Computed values

RPA on RPBE's orbitals, for r2SCAN+rVV10's lowest face run on rhombohedral TiTaC₂ [R3̄m] finished: surface energy by the RPA = 2.03 J/m²
r2SCAN+D4 run on orthorhombic PrUTe₆ (001) [Amm2] finished: surface energy = 0.15 J/m²
HSE run on Ag2CdGeTe2S2 [C2] finished: complexity factor of the holes in HSE06 = 1.1, hole mass in HSE06, in the lightest direction = 0.38 mₑ, hole mass in HSE06, in the heaviest direction = 0.99 mₑ, least vertical distance from the holes' band to the next, near its edge, in HSE06 = 0.12 eV, assured complexity factor of the holes in HSE06 = 1.1, assured density-of-states mass of the holes in HSE06 = 0.60 mₑ
r2SCAN, against HSE06's band edges run on sinoite (Si₂ON₂), chlorine replacing nitrogen (Cl_N) finished: defect's donor level, below the conduction-band bottom = 3.91 eV, defect's acceptor level, above the valence-band top = 4.09 eV, defect's deepest level, from the nearer band edge = 2.70 eV
r²SCAN run on rhombohedral CdIn₄As₄Se [R3m] finished: formation energy = -0.46 eV per atom
r²SCAN run on 1T-MnSe₂ (0001) finished: surface energy = 0.05 J/m²
r²SCAN run on NaCl-type BaPo finished: net magnetic moment = 0.00 μB per atom
r²SCAN run on rhombohedral Ba₂Mg₂Al₁₅ (101̄1) [R3̄m] finished: work function = 3.43 eV